DFT results

Task: estimate the r²SCAN, against HSE06's band edges result for Ca on Dy's site in Dy3YSe6 (R-3) (remark: 4f levels left out).
Answer: donor ionization energy ΔE<sub>D</sub> from the conduction band edge 2.81 eV, dopant acceptor level above the VBM 0.34 eV and min(E<sub>T</sub> − E<sub>V</sub>, E<sub>C</sub> − E<sub>T</sub>) for the deepest defect level 0.34 eV

Q: What does r²SCAN+rVV10, against HSE06's band edges give for an interstitial hydrogen atom in AlGa<sub>3</sub>Cu<sub>4</sub>Te<sub>8</sub> (P-4)?
A: The donor ionization energy ΔE<sub>D</sub> from the conduction band edge is 1.04 eV, the acceptor ionization energy is 0.47 eV, the min(E<sub>T</sub> − E<sub>V</sub>, E<sub>C</sub> − E<sub>T</sub>) for the deepest defect level is 0.47 eV and the formation energy of interstitial H⁺ with the Fermi level at the valence band maximum is 1.51 eV.

Q: What does r²SCAN, against HSE06's band edges give for Ge on As's site in K2NaY2(AsO4)3 (I41/acd)?
A: The donor ionization energy ΔE<sub>D</sub> from the conduction band edge is 4.66 eV.

Q: What does r²SCAN+rVV10, against HSE06's band edges give for an interstitial hydrogen atom in ordered Ga<sub>0.5</sub>Al<sub>0.5</sub>Sb (I-42d)?
A: The donor ionization energy ΔE<sub>D</sub> from the conduction band edge is 1.03 eV, the acceptor ionization energy is 0.39 eV, the min(E<sub>T</sub> − E<sub>V</sub>, E<sub>C</sub> − E<sub>T</sub>) for the deepest defect level is 0.39 eV and the formation energy of interstitial H⁺ with the Fermi level at the valence band maximum is 1.51 eV.

Task: estimate the r²SCAN+rVV10, against HSE06's band edges result for an interstitial hydrogen atom in W<sub>2</sub>AgSe<sub>2</sub>S<sub>2</sub>I (Pc).
Answer: donor ionization energy ΔE<sub>D</sub> from the conduction band edge 0.28 eV, acceptor ionization energy 0.94 eV, min(E<sub>T</sub> − E<sub>V</sub>, E<sub>C</sub> − E<sub>T</sub>) for the deepest defect level 0.28 eV and formation energy of interstitial H⁺ with the Fermi level at the valence band maximum 0.69 eV

Task: estimate the r²SCAN+rVV10, against HSE06's band edges result for an interstitial hydrogen atom in BeZn<sub>3</sub>Te<sub>4</sub> (R3m).
Answer: donor ionization energy ΔE<sub>D</sub> from the conduction band edge 2.13 eV, acceptor ionization energy 0.53 eV, min(E<sub>T</sub> − E<sub>V</sub>, E<sub>C</sub> − E<sub>T</sub>) for the deepest defect level 0.53 eV and formation energy of interstitial H⁺ with the Fermi level at the valence band maximum 1.39 eV

Q: What does r²SCAN, against HSE06's band edges give for interstitial H in CuAlSi2As4 (I-4)?
A: The donor ionization energy ΔE<sub>D</sub> from the conduction band edge is 0.75 eV, the acceptor ionization energy is 0.66 eV, the min(E<sub>T</sub> − E<sub>V</sub>, E<sub>C</sub> − E<sub>T</sub>) for the deepest defect level is 0.66 eV and the formation energy of interstitial H⁺ with the Fermi level at the valence band maximum is 1.22 eV.

Q: What does r²SCAN, against HSE06's band edges give for an interstitial hydrogen atom in BAs (P6<sub>3</sub>mc)?
A: The donor ionization energy ΔE<sub>D</sub> from the conduction band edge is 1.50 eV, the min(E<sub>T</sub> − E<sub>V</sub>, E<sub>C</sub> − E<sub>T</sub>) for the deepest defect level is 0.64 eV, the acceptor ionization energy is 0.64 eV and the formation energy of interstitial H⁺ with the Fermi level at the valence band maximum is 2.60 eV.

Q: What does r²SCAN, against HSE06's band edges give for substitutional sodium on the strontium site in HfBi<sub>4</sub>PbSr<sub>10</sub>O<sub>24</sub> (P-1)?
A: The donor ionization energy ΔE<sub>D</sub> from the conduction band edge is 1.46 eV, the min(E<sub>T</sub> − E<sub>V</sub>, E<sub>C</sub> − E<sub>T</sub>) for the deepest defect level is 1.03 eV and the acceptor ionization energy is 1.03 eV.

Task: estimate the r²SCAN, against HSE06's band edges result for substitutional potassium on the radium site in RaS (Cmcm).
Answer: donor ionization energy ΔE<sub>D</sub> from the conduction band edge 2.64 eV, dopant acceptor level above the VBM 0.64 eV and min(E<sub>T</sub> − E<sub>V</sub>, E<sub>C</sub> − E<sub>T</sub>) for the deepest defect level 0.64 eV

Q: What does r²SCAN+rVV10, against HSE06's band edges give for an interstitial hydrogen atom in Al<sub>2</sub>ZnGeAs<sub>4</sub> (I-4)?
A: The donor ionization energy ΔE<sub>D</sub> from the conduction band edge is 0.49 eV, the acceptor ionization energy is 0.84 eV, the min(E<sub>T</sub> − E<sub>V</sub>, E<sub>C</sub> − E<sub>T</sub>) for the deepest defect level is 0.49 eV and the formation energy of interstitial H⁺ with the Fermi level at the valence band maximum is 1.04 eV.

Q: What does r²SCAN, against HSE06's band edges give for N on O's site in Sn4Nb8W5O39 (P4)?
A: The donor ionization energy ΔE<sub>D</sub> from the conduction band edge is 1.40 eV, the dopant acceptor level above the VBM is 0.81 eV and the min(E<sub>T</sub> − E<sub>V</sub>, E<sub>C</sub> − E<sub>T</sub>) for the deepest defect level is 0.81 eV.